DFT results

compound, theory, remark, result
the reaction Mo(CH2CHCH2)* + O* → Mo* + CH2CH(CH2)O* on Mo(110), harmonic transition-state theory on RPBE//rev-vdW-DF2, "only an estimate, as no saddle converged", "log10 of the forward rate constant in s⁻¹ at 200 °C, per site at unit coverages -8.7; log10 of the forward rate constant in s⁻¹ at 300 °C, per site at unit coverages -4.8; log10 of the forward rate constant in s⁻¹ at 400 °C, per site at unit coverages -2.1; log10 k_b (s⁻¹ per site, unit coverages) at 300 °C 11.0"
"H-transfer step from adsorbed CCHOH to the Ru(0001) surface, CCHOH* → CCHO* + H*", harmonic transition-state theory on r²SCAN+rVV10//rev-vdW-DF2, the same calculation in rev-vdW-DF2 missed its lab check on barriers, "log10 k_fwd (s⁻¹) at 200 °C 6.7; log10 k_fwd (s⁻¹) at 300 °C 7.8; log10 k_fwd (s⁻¹) at 400 °C 8.7; log10 k_b (s⁻¹ per site, unit coverages) at 300 °C 4.9"